First-principles data

crystal & case & method & remark & result \\
\hline
polar o-Hf$_{0.5}$Zr$_{0.5}$O$_{2}$ with 12.5% of the cations replaced by Ce & (111)-oriented film at -2% epitaxial strain, biaxial, one Hf$_{14}$Zr$_{14}$Ce$_{4}$O$_{64}$ special quasirandom structure, uniform switching in which polar layers become spacers and vice versa & HSE06 on r2SCAN+rVV10 geometries & not checked against measurements & polarization switching barrier 19.0 meV per formula unit \\
cation–anion codoped Pca2₁ ZrO$_{2}$ (Y on 3.12% of cation sites, H on 1.56% of anion sites) & fully relaxed, one Zr$_{31}$YO$_{63}$H SQS, uniform shift-across (SA) switching path through Pbcm, O passing through the cation planes & r²SCAN & not checked against measurements & polarization switching barrier 140.1 meV per formula unit; energy of the switched state relative to the initial state, with the dopant sites unchanged 0.0 meV per formula unit; half the switched polarization along c 67.4 μC cm⁻² \\
wz-ZnO with a cation-site Cd concentration of 25% & (0001)-oriented film at -3% epitaxial strain, biaxial, one Zn$_{36}$Cd$_{12}$O$_{48}$ special quasirandom structure, uniform switching through the hexagonal layered (h-BN-type) phase & r2SCAN+rVV10 & not checked against measurements & polarization switching barrier 351.0 meV per formula unit; energy of the switched state relative to the initial state, with the dopant sites unchanged 1.0 meV per formula unit; half the switched polarization along c 93.2 μC cm⁻² \\
polar orthorhombic (Pca21) Hf0.5Zr0.5O2 with Sn on 6.25% of the cation sites & (111) film at 0% biaxial strain, one quasi-random Hf15Zr15Sn2O64 cell, uniform polarization reversal through the tetragonal structure & r²SCAN & not checked against measurements & polarization switching barrier 58.3 meV per formula unit; energy of the switched state relative to the initial state, with the dopant sites unchanged 1.5 meV per formula unit; half the switched polarization along c 49.7 μC cm⁻² \\
wurtzite-structure GaN containing 8.33 at.% strontium and 8.33 at.% silicon relative to total cations & 0 GPa, one Ga$_{40}$Sr$_{4}$Si$_{4}$N$_{48}$ quasirandom supercell, lowest of the unconstrained ferroelectric switching paths found, 48 formula units & GGA-PBEsol & not checked against measurements & polarization switching barrier 85.8 meV per formula unit \\
polar Pca2₁ HfO$_{2}$ containing Er on 6.25% of cation sites together with compensating O-site vacancies on 1.56% of O sites & (001) epitaxial film, biaxial strain of 0%, alloy modelled by one Hf$_{30}$Er$_{2}$O$_{63}$ SQS, spatially uniform switching via a tetragonal structure & GGA-PBEsol & not checked against measurements; the tetragonal structure is no minimum here, so the path may pass by others & polarization switching barrier 66.0 meV per formula unit; energy of the switched state relative to the initial state, with the dopant sites unchanged 14.4 meV per formula unit; half the switched polarization along c 49.7 μC cm⁻² \\
wurtzite-structure GaN containing 25 at.% magnesium and 8.33 at.% tungsten relative to total cations & zero stress, one Ga$_{32}$Mg$_{12}$W$_{4}$N$_{48}$ SQS supercell, coherent switching path through the planar layered-hexagonal structure & r2SCAN+rVV10 & not checked against measurements & polarization switching barrier 257.4 meV per formula unit; energy of the switched state relative to the initial state, with the dopant sites unchanged 18.1 meV per formula unit; half the switched polarization along c 126.8 μC cm⁻² \\
polar orthorhombic (Pca21) Hf0.5Zr0.5O2 with Sr on 6.25% of the cation sites and compensating vacancies on 3.12% of the O sites & (111) film at +2% biaxial strain, one quasi-random Hf15Zr15Sr2O62 cell, lowest unconstrained path found for polarization reversal in 32 formula units & GGA-PBEsol & not checked against measurements; a lower form of the start was found late in this method & polarization switching barrier 30.2 meV per formula unit \\
polar o-ZrO$_{2}$ with 12.5% of the cations replaced by Ce & (111) epitaxial film, biaxial strain of +2%, alloy modelled by one Zr$_{28}$Ce$_{4}$O$_{64}$ SQS, spatially uniform switching via a tetragonal structure & GGA-PBEsol & not checked against measurements; probably an upper bound & polarization switching barrier 13.9 meV per formula unit \\
polar orthorhombic (Pca21) ZrO2 with Ga on 6.25% of the cation sites and compensating vacancies on 1.56% of the O sites & (001) film at +3% biaxial strain, one quasi-random Zr30Ga2O63 cell, uniform polarization reversal with oxygen crossing the cation planes, through Pbcm & HSE06 on r2SCAN+rVV10 geometries & not checked against measurements; the polar phase is strongly distorted & polarization switching barrier 211.7 meV per formula unit \\
polar o-HfO$_{2}$ with 6.25% of the cations replaced by Sn & (001) epitaxial film, biaxial strain of -2%, alloy modelled by one Hf$_{30}$Sn$_{2}$O$_{64}$ SQS, spatially uniform switching via a tetragonal structure & GGA-PBEsol & not checked against measurements & polarization switching barrier 79.3 meV per formula unit; energy of the switched state relative to the initial state, with the dopant sites unchanged 0.6 meV per formula unit; half the switched polarization along c 59.3 μC cm⁻² \\
polar Pca2₁ HfO$_{2}$ containing Be on 3.12% of cation sites together with compensating O-site vacancies on 1.56% of O sites & (001) film with ε$_{xx}$ = ε$_{yy}$ = 0% in the film plane, one Hf$_{31}$BeO$_{63}$ SQS supercell, homogeneous reversal via space group Pbcm, O atoms traversing the cation planes & HSE06 on r2SCAN+rVV10 geometries & not checked against measurements & polarization switching barrier 204.0 meV per formula unit \\
polar o-ZrO$_{2}$ co-doped on the cation sublattice with Si (3.12%) and Sn (3.12%) & zero pressure, single Zr$_{30}$SiSnO$_{64}$ SQS realization, uniform (no nucleation or domain walls) switching through the tetragonal phase & r²SCAN & not checked against measurements & polarization switching barrier 7.2 meV per formula unit; energy of the switched state relative to the initial state, with the dopant sites unchanged 3.5 meV per formula unit; half the switched polarization along c 38.8 μC cm⁻² \\
cation–anion codoped Pca2₁ Hf$_{0.5}$Zr$_{0.5}$O$_{2}$ (Y on 3.12% of cation sites, F on 1.56% of anion sites) & σ = 0, one Zr$_{16}$Hf$_{15}$YO$_{63}$F SQS supercell, coherent polarization reversal with polar/spacer layer exchange & HSE06 on r2SCAN+rVV10 geometries & not checked against measurements; may be too low, as this method's own top may lie elsewhere; another path to the same state is lower & polarization switching barrier 53.7 meV per formula unit \\
polar Pca2₁ HfO$_{2}$ containing Gd on 12.5% of cation sites together with compensating O-site vacancies on 3.12% of O sites & (111)-oriented film at 0% epitaxial strain, biaxial, one Hf$_{28}$Gd$_{4}$O$_{62}$ special quasirandom structure, uniform switching in which polar layers become spacers and vice versa & r2SCAN+rVV10 & not checked against measurements & polarization switching barrier 51.4 meV per formula unit; energy of the switched state relative to the initial state, with the dopant sites unchanged 45.2 meV per formula unit; half the switched polarization along c 43.0 μC cm⁻²; out-of-plane P$_{s}$ 25.0 μC cm⁻² \\
polar Pca2₁ Hf$_{0.5}$Zr$_{0.5}$O$_{2}$ containing Cr on 12.5% of cation sites together with compensating O-site vacancies on 3.12% of O sites & 0 GPa, one Hf$_{14}$Zr$_{14}$Cr$_{4}$O$_{62}$ quasirandom supercell, lowest of the unconstrained ferroelectric switching paths found, 32 formula units & HSE06 on r2SCAN+rVV10 geometries & not checked against measurements; the path passes a structure below both polar states; may not be the barrier out of the starting state; the saddle is unconfirmed & polarization switching barrier 8.0 meV per formula unit \\
polar Pca2₁ HfO$_{2}$ containing Pr on 6.25% of cation sites together with compensating O-site vacancies on 1.56% of O sites & fully relaxed, one Hf$_{30}$Pr$_{2}$O$_{63}$ SQS, uniform shift-across (SA) switching path through Pbcm, O passing through the cation planes & r2SCAN+rVV10 & not checked against measurements & polarization switching barrier 153.8 meV per formula unit; energy of the switched state relative to the initial state, with the dopant sites unchanged 5.4 meV per formula unit; half the switched polarization along c 66.4 μC cm⁻² \\